Crystal; Space group; System; Method; Remark; Substitution energy [eV]
InCoSb; F-43m; Ni substituting for Co, 1 in 8; GAM; -; -0.78
Au2ZnAt4; P-42m, tetragonal; Pt_Au defect, 1 in 8; PET-MAD-S 1.6 (machine-learned potential); -; 0.82
Y8Sb3Te4; C2/m, monoclinic; S_Te defect (site 3 of 3), 1 in 8; r²SCAN+SOC; doubtful: it includes the strain energy of another functional's geometry; -1.29
Sr2Ag5Al3; C222, orthorhombic; Cd_Ag defect (site 4 of 4), 1 in 15; mBEEF; doubtful: it includes the strain energy of another functional's geometry; -0.03